- Mn4Ir7Ge6 (Im-3m): r²SCAN plasma frequency 2.61 eV, r.m.s. Fermi speed 3.57 ×10⁵ m/s, λ × ρ0 27.6 ×10⁻¹⁶ Ω m², transport spin polarization 68 %
- Mn3Ru (Immm): r²SCAN plasma frequency 2.91 eV, r.m.s. Fermi speed 3.04 ×10⁵ m/s, λ × ρ0 19.5 ×10⁻¹⁶ Ω m², plasma frequency along the direction where it is lowest 1.80 eV, largest principal plasma frequency 3.60 eV, best-axis ρλ 12.8 ×10⁻¹⁶ Ω m²
- La4ZnAl2 (R-3m): r²SCAN plasma frequency 2.53 eV, r.m.s. Fermi speed 2.81 ×10⁵ m/s, λ × ρ0 22.9 ×10⁻¹⁶ Ω m², plasma frequency along the direction where it is lowest 2.42 eV, largest principal plasma frequency 2.59 eV, best-axis ρλ 21.8 ×10⁻¹⁶ Ω m²
- Mg8Au6Al (R-3): r²SCAN plasma frequency 4.81 eV, r.m.s. Fermi speed 7.13 ×10⁵ m/s, λ × ρ0 16.6 ×10⁻¹⁶ Ω m², plasma frequency along the direction where it is lowest 4.11 eV, largest principal plasma frequency 5.12 eV, best-axis ρλ 15.4 ×10⁻¹⁶ Ω m²
- VFeAl12 (Amm2): r²SCAN plasma frequency 2.53 eV, r.m.s. Fermi speed 3.62 ×10⁵ m/s, λ × ρ0 31.5 ×10⁻¹⁶ Ω m², plasma frequency along the direction where it is lowest 2.28 eV, largest principal plasma frequency 2.77 eV, best-axis ρλ 27.1 ×10⁻¹⁶ Ω m²
- Ni9Cu2Zn (P4/mmm): r²SCAN plasma frequency 5.55 eV, r.m.s. Fermi speed 4.02 ×10⁵ m/s, λ × ρ0 7.80 ×10⁻¹⁶ Ω m², plasma frequency along the direction where it is lowest 5.54 eV, largest principal plasma frequency 5.56 eV, best-axis ρλ 7.73 ×10⁻¹⁶ Ω m²
- CoRuSe4 (P21/c): r²SCAN plasma frequency 1.35 eV, r.m.s. Fermi speed 2.11 ×10⁵ m/s, λ × ρ0 62.8 ×10⁻¹⁶ Ω m², plasma frequency along the direction where it is lowest 0.96 eV, largest principal plasma frequency 1.65 eV, best-axis ρλ 44.1 ×10⁻¹⁶ Ω m²
- ScPtIn (P-62m): r²SCAN plasma frequency 3.72 eV, r.m.s. Fermi speed 3.63 ×10⁵ m/s, λ × ρ0 15.2 ×10⁻¹⁶ Ω m², plasma frequency along the direction where it is lowest 3.13 eV, largest principal plasma frequency 4.68 eV, best-axis ρλ 9.44 ×10⁻¹⁶ Ω m²
- WMnRu2 (Fm-3m): r²SCAN plasma frequency 3.69 eV, r.m.s. Fermi speed 5.73 ×10⁵ m/s, λ × ρ0 22.0 ×10⁻¹⁶ Ω m², transport spin polarization -19 %
- Ag3Au (Pmmn): r²SCAN plasma frequency 7.97 eV, r.m.s. Fermi speed 12.7 ×10⁵ m/s, λ × ρ0 10.1 ×10⁻¹⁶ Ω m², plasma frequency along the direction where it is lowest 7.94 eV, largest principal plasma frequency 8.02 eV, best-axis ρλ 10.0 ×10⁻¹⁶ Ω m²
- Ba5Sb5As2 (C2/m): r²SCAN+rVV10 plasma frequency 1.58 eV, r.m.s. Fermi speed 3.01 ×10⁵ m/s, λ × ρ0 67.5 ×10⁻¹⁶ Ω m², plasma frequency along the direction where it is lowest 0.92 eV, largest principal plasma frequency 1.83 eV, best-axis ρλ 50.7 ×10⁻¹⁶ Ω m²
- ScAuZn2 (F-43m): r²SCAN plasma frequency 5.46 eV, r.m.s. Fermi speed 7.09 ×10⁵ m/s, λ × ρ0 12.3 ×10⁻¹⁶ Ω m²
- Hf4GaP (I422): r²SCAN plasma frequency 3.27 eV, r.m.s. Fermi speed 4.17 ×10⁵ m/s, λ × ρ0 21.1 ×10⁻¹⁶ Ω m², plasma frequency along the direction where it is lowest 2.73 eV, largest principal plasma frequency 4.15 eV, best-axis ρλ 13.4 ×10⁻¹⁶ Ω m²
- Hf3Zr2Sb2 (C2/m): r²SCAN plasma frequency 2.75 eV, r.m.s. Fermi speed 2.96 ×10⁵ m/s, λ × ρ0 20.9 ×10⁻¹⁶ Ω m², plasma frequency along the direction where it is lowest 2.48 eV, largest principal plasma frequency 3.12 eV, best-axis ρλ 17.4 ×10⁻¹⁶ Ω m²
- Nb5O9 (P-1): r²SCAN plasma frequency 0.92 eV, r.m.s. Fermi speed 1.52 ×10⁵ m/s, λ × ρ0 93.8 ×10⁻¹⁶ Ω m², plasma frequency along the direction where it is lowest 0.76 eV, largest principal plasma frequency 1.06 eV, best-axis ρλ 72.8 ×10⁻¹⁶ Ω m²
- Sc3Te (Cmcm): r²SCAN plasma frequency 2.50 eV, r.m.s. Fermi speed 2.80 ×10⁵ m/s, λ × ρ0 22.9 ×10⁻¹⁶ Ω m², plasma frequency along the direction where it is lowest 1.44 eV, largest principal plasma frequency 3.16 eV, best-axis ρλ 14.8 ×10⁻¹⁶ Ω m²
- BaMg2PtAl (P4/mmm): r²SCAN plasma frequency 2.22 eV, r.m.s. Fermi speed 4.84 ×10⁵ m/s, λ × ρ0 54.7 ×10⁻¹⁶ Ω m², plasma frequency along the direction where it is lowest 2.20 eV, largest principal plasma frequency 2.24 eV, best-axis ρλ 51.4 ×10⁻¹⁶ Ω m²
- YSnTe3 (C2/m): r²SCAN+rVV10 plasma frequency 0.78 eV, r.m.s. Fermi speed 3.46 ×10⁵ m/s, λ × ρ0 300 ×10⁻¹⁶ Ω m², plasma frequency along the direction where it is lowest 0.46 eV, largest principal plasma frequency 1.15 eV, best-axis ρλ 149 ×10⁻¹⁶ Ω m²
- Pd2Ge (Pnma): r²SCAN plasma frequency 4.31 eV, r.m.s. Fermi speed 7.44 ×10⁵ m/s, λ × ρ0 20.6 ×10⁻¹⁶ Ω m², plasma frequency along the direction where it is lowest 3.60 eV, largest principal plasma frequency 4.69 eV, best-axis ρλ 16.9 ×10⁻¹⁶ Ω m²
- CeMgTl (P-62m): r²SCAN plasma frequency 0.57 eV, r.m.s. Fermi speed 2.66 ×10⁵ m/s, λ × ρ0 437 ×10⁻¹⁶ Ω m², plasma frequency along the direction where it is lowest 0.38 eV, largest principal plasma frequency 0.84 eV, best-axis ρλ 228 ×10⁻¹⁶ Ω m²
- La5RhIn2 (Pbam): r²SCAN plasma frequency 1.92 eV, r.m.s. Fermi speed 2.22 ×10⁵ m/s, λ × ρ0 31.4 ×10⁻¹⁶ Ω m², plasma frequency along the direction where it is lowest 1.89 eV, largest principal plasma frequency 1.94 eV, best-axis ρλ 30.4 ×10⁻¹⁶ Ω m²
- Sc4Rh7P6 (Im-3m): r²SCAN plasma frequency 2.89 eV, r.m.s. Fermi speed 3.49 ×10⁵ m/s, λ × ρ0 21.1 ×10⁻¹⁶ Ω m²
- Y10Ge3Sb3 (P-62m): r²SCAN plasma frequency 2.17 eV, r.m.s. Fermi speed 2.80 ×10⁵ m/s, λ × ρ0 31.0 ×10⁻¹⁶ Ω m², plasma frequency along the direction where it is lowest 2.08 eV, largest principal plasma frequency 2.34 eV, best-axis ρλ 27.8 ×10⁻¹⁶ Ω m²
- Mg3Pd2In2 (R-3m): r²SCAN plasma frequency 6.28 eV, r.m.s. Fermi speed 10.6 ×10⁵ m/s, λ × ρ0 13.8 ×10⁻¹⁶ Ω m², plasma frequency along the direction where it is lowest 3.54 eV, largest principal plasma frequency 7.27 eV, best-axis ρλ 10.6 ×10⁻¹⁶ Ω m²